First-principles data

α-cristobalite SiO₂(101) surface with 4.9 single silanol groups per nm², surface O atom (bonded to H and Si, and to Hf of the adsorbate; level with the adsorbate-free surface's top heavy atom) beside the adsorbed product of the step Hf-O-H* + Ti(OMe)4 → Hf-O-Ti(OMe)3* + MeOH (earlier: HfCl4 binds at O-H and loses Cl as HCl, then H2O replaces the grafted group's Cl with OH, releasing HCl (three times)), surface coverage 0.61 nm⁻² | PBEsol ΔSCF on r2SCAN+rVV10 geometries (remark: its lab check passed, but had no case like this; the product may have lower forms) | binding energy Eb of the oxygen 1s level with respect to the vacuum level of the surface without adsorbates (calibrated to one measured line): 539.28 eV | EB(O 1s) − EB(substrate O 1s): 1.33 eV
fluorinated MgO(111), with 13.1 bridging F per nm² | PBEsol ΔSCF on r2SCAN+rVV10 geometries (remark: its lab check passed, but had no case like this) | O 1s core-electron binding energy (CEBE) in the slab interior at ~3 Å depth, referred to vacuum and anchored to one measured line: 536.72 eV
non-crystalline Al₂O₃ carrying 7.2 OH per nm² of surface, surface O atom (bonded to H and Al, and to Si of the adsorbate; 0.1 Å below the adsorbate-free surface's top heavy atom) beside intact adsorbed SiMeCl3, surface coverage 0.90 nm⁻² | PBEsol ΔSCF on r2SCAN+rVV10 geometries (remark: its lab check passed, but had no case like this; one small patch, and a learned potential made the glass; the surface is metastable, as it has a lower form; at best metastable, as a reacted form is lower; a bond of the surface opens) | binding energy Eb of the oxygen 1s level with respect to the vacuum level of the surface without adsorbates (calibrated to one measured line): 538.40 eV | EB(O 1s) − EB(substrate O 1s): 2.36 eV
amorphous Y₂O₃/amorphous SiO₂ heterostructure, mean line of the regular O atoms inside the amorphous SiO2 in a stack | HSE06 ΔSCF (remark: one small model of the interface; includes this model's interface dipole) | O 1s binding energy relative to the valence band maximum of amorphous Y₂O₃, calibrated to one measured peak: 530.32 eV
(0001)-oriented 4H-SiC with a single OH attached to every outermost silicon atom, surface O atom (bonded to C and Si; 1.1 Å below the adsorbate-free surface's top heavy atom) beside reacted F2 (split into F (on Si) and HF (with H from the slab, with no bond to the surface)), surface coverage 1.02 nm⁻² | HSE06 ΔSCF on r2SCAN+rVV10 geometries (remark: an idealized termination; other products may be lower) | binding energy Eb of the oxygen 1s level with respect to the vacuum level of the surface without adsorbates (calibrated to one measured line): 536.59 eV
hydroxylated monoclinic HfO2(-111), with 2.3 terminal OH and 2.3 bridging OH per nm², surface O atom (bonded to Hf, and to Hf of the adsorbate; accepting an H bond from O; 0.1 Å above the adsorbate-free surface's top heavy atom) beside reacted Hf(NMe2)4 (split into C6H18HfN3 (on Hf and O) and C2H7N (with H from the slab, with no bond to the surface)), coverage 0.76 per nm² | r2SCAN ΔSCF on r2SCAN+rVV10 geometries (remark: its lab check passed, but had no case like this; other products may be lower) | binding energy Eb of the oxygen 1s level with respect to the vacuum level of the surface without adsorbates (calibrated to one measured line): 534.99 eV | EB(O 1s) − EB(substrate O 1s): -0.21 eV | initial-state contribution to the O 1s core-level shift relative to the substrate peak: -0.21 eV | screening component of the substrate-referenced oxygen 1s binding-energy shift: 0.00 eV
Ir(111) with a quarter monolayer of O adsorbed at fcc hollows in a (2×2) pattern, O atom (bonded to C; accepting an H bond from O) of intact adsorbed acetylacetone (enol), surface coverage 0.98 nm⁻² | RPBE ΔSCF on r2SCAN+rVV10 geometries (remark: its lab check passed, but had no case like this; a bond of the surface opens) | BE(O 1s) relative to the Fermi edge with single-line experimental calibration: 530.55 eV
pair of W(110) electrodes separated by amorphous Al₂O₃, O atom (bonded to 2 Al at 1.81 Å and 1 W at 2.12 Å; 2.1 Å into the amorphous Al2O3 from the electrode's outer plane) in a stack | LAK ΔSCF on r2SCAN geometries (remark: atoms' shifts narrowly missed their lab check; one small model of the interface; the stack has a lower, rebuilt form; the oxide's binding energies are probably too high) | O 1s XPS peak position in binding energy (EF = 0, calibrated to one measured peak): 530.35 eV
clean monoclinic ZrO₂(-111) surface, surface O atom (bonded to 2 Zr, and to Al of the adsorbate; 0.1 Å above the adsorbate-free surface's top heavy atom; one of 2 alike) beside reacted AlCl3 (split into AlCl2 (on O and Zr) and Cl (on Zr)), surface coverage 0.75 nm⁻² | r2SCAN ΔSCF on r2SCAN+rVV10 geometries (remark: its lab check passed, but had no case like this; other products may be lower) | binding energy Eb of the oxygen 1s level with respect to the vacuum level of the surface without adsorbates (calibrated to one measured line): 535.40 eV | EB(O 1s) − EB(substrate O 1s): 0.26 eV | initial-state contribution to the O 1s core-level shift relative to the substrate peak: -0.24 eV | screening component of the substrate-referenced oxygen 1s binding-energy shift: 0.50 eV
TiN(111), with a full layer of O in the places of the next N, and H on one O in three, surface O atom (bonded to 3 Ti; 0.1 Å below the adsorbate-free surface's top heavy atom) beside the adsorbed product of the step O-H* + MoO2Cl2 → O-MoO2Cl* + HCl, coverage 1.08 per nm² | PBEsol ΔSCF on r2SCAN+rVV10 geometries (remark: its lab check passed, but had no case like this; an idealized termination; the product may have lower forms) | BE(O 1s) relative to the Fermi edge with single-line experimental calibration: 530.20 eV
monoclinic ZrO₂(001)/amorphous SiO₂ stack, mean line of the regular O atoms inside the monoclinic ZrO2 in a stack | PBEsol ΔSCF on HSE06 geometries (remark: one small model of the interface) | core-level O 1s binding energy (from the valence band maximum of monoclinic ZrO2, calibrated to one measured line): 528.32 eV
amorphous HfO2 between TiN(001) electrodes, O atom (bonded to 2 Hf at 1.91 to 2.03 Å with an angle of 126°; 4.3 Å into the amorphous HfO2 from the electrode's outer plane) in a stack | r2SCAN ΔSCF (remark: atoms' shifts narrowly missed their lab check; one small model of the interface; the stack has a lower, rebuilt form; the oxide's binding energies are probably too high) | O 1s XPS peak position in binding energy (EF = 0, calibrated to one measured peak): 530.74 eV
bare rutile TiO2(110), surface O atom (bonded to 3 Ti, and to Hf of the adsorbate; 1.1 Å below the adsorbate-free surface's top heavy atom) beside the adsorbed product of the step Hf(NMe2)4 → Hf(NMe2)3* + NMe2*, coverage 0.87 per nm² | PBEsol ΔSCF on r2SCAN+rVV10 geometries (remark: its lab check passed, but had no case like this; the product may have lower forms) | binding energy Eb of the oxygen 1s level with respect to the vacuum level of the surface without adsorbates (calibrated to one measured line): 536.32 eV | EB(O 1s) − EB(substrate O 1s): 0.20 eV
bare W(110), O atom (bonded to H and C, and to W of the surface) of intact adsorbed iPrOH, coverage 0.88 per nm² | RPBE ΔSCF on r2SCAN+rVV10 geometries (remark: its lab check passed, but had no case like this) | BE(O 1s) relative to the Fermi edge with single-line experimental calibration: 533.48 eV
Si(100)-(2×1), with one H on each dimer atom, O atom (in C5H13AlO; bonded to C and Al, and to Si of the surface) of reacted AlMe2(OiPr) (inserted into a surface Si-Si bond), coverage 0.85 per nm² | r2SCAN ΔSCF on r2SCAN+rVV10 geometries (remark: its lab check passed, but had no case like this; other products may be lower) | binding energy Eb of the oxygen 1s level with respect to the vacuum level of the surface without adsorbates (calibrated to one measured line): 537.65 eV
fluorinated (110) surface of rutile GeO₂ with 5.6 terminal and 5.6 bridging F atoms per nm², surface O atom (bonded to 3 Ge; 1.8 Å below the surface's top heavy atom; one of 12 alike) | PBEsol ΔSCF on r2SCAN+rVV10 geometries (remark: its lab check passed, but had no case like this) | O 1s BE (vs. E_vac, one-point calibration to experiment): 539.22 eV | EB(O 1s) − EB(substrate O 1s): 0.03 eV
amorphous InGaZnO4 with 6.9 OH per nm², surface O atom (bonded to Zn and Ga, and to B of the adsorbate; 0.5 Å below the adsorbate-free surface's top heavy atom) beside reacted B2H6 (split into B2H5 (on O) and H (on Ga)), coverage 0.86 per nm² | PBEsol ΔSCF on r2SCAN+rVV10 geometries (remark: its lab check passed, but had no case like this; one small patch, and a learned potential made the glass; the surface is metastable, as it has a lower form; other products may be lower) | binding energy Eb of the oxygen 1s level with respect to the vacuum level of the surface without adsorbates (calibrated to one measured line): 536.55 eV | EB(O 1s) − EB(substrate O 1s): 1.90 eV
pair of Mo(110) electrodes separated by amorphous Al₂O₃, O atom (bonded to 3 Al at 1.83 to 1.91 Å and 1 Mo at 2.23 Å; 2.2 Å into the amorphous Al2O3 from the electrode's outer plane) in a stack | LAK ΔSCF on r2SCAN geometries (remark: atoms' shifts narrowly missed their lab check; one small model of the interface; the stack has a lower, rebuilt form; the oxide's binding energies are probably too high) | O 1s XPS peak position in binding energy (EF = 0, calibrated to one measured peak): 531.28 eV
bare Rh(111), O atom (bonded to H and C) of intact adsorbed HCOOH, coverage 1.01 per nm² | RPBE ΔSCF on r2SCAN+rVV10 geometries (remark: at best metastable, as a reacted form is lower) | BE(O 1s) relative to the Fermi edge with single-line experimental calibration: 533.14 eV
gaseous butylphosphonic acid (BuPO3H2), O atom (bonded to P), isolated molecule | PBEsol ΔSCF on r2SCAN+rVV10 geometries | O 1s BE (vs. E_vac, one-point calibration to experiment): 536.82 eV | shift in O 1s core ionisation energy relative to oxygen attached to 2 H in H₂O gas: -3.08 eV
bare (111)-oriented copper surface, O atom (bonded to N) of intact adsorbed NO, surface coverage 1.14 nm⁻² | r2SCAN ΔSCF on r2SCAN+rVV10 geometries | BE(O 1s) relative to the Fermi edge with single-line experimental calibration: 530.51 eV
TiN(001)/monoclinic ZrO₂(010)/TiN(001) capacitor with excess oxygen (5.5 atoms/nm²), O atom (bonded to 4 Zr at 2.20 to 2.23 Å; 4.4 Å into the monoclinic ZrO2(010) from the electrode's outer plane) in a stack | r2SCAN ΔSCF (remark: atoms' shifts narrowly missed their lab check; one small model of the interface; the oxide's binding energies are probably too high) | O 1s XPS peak position in binding energy (EF = 0, calibrated to one measured peak): 530.59 eV
RuAl(110) (clean surface), O atom (bonded to C) of intact adsorbed CO, surface coverage 1.00 nm⁻² | PBEsol ΔSCF on r2SCAN+rVV10 geometries (remark: its lab check passed, but had no case like this) | BE(O 1s) relative to the Fermi edge with single-line experimental calibration: 531.82 eV
Ru(0001), with a quarter layer of O in hcp hollows (2×2), surface O atom (bonded to 3 Ru, and to Al of the adsorbate; 0.1 Å above the adsorbate-free surface's top heavy atom) beside intact adsorbed Al(NMe2)3, coverage 0.99 per nm² | RPBE ΔSCF on r2SCAN+rVV10 geometries (remark: its lab check passed, but had no case like this) | BE(O 1s) relative to the Fermi edge with single-line experimental calibration: 530.86 eV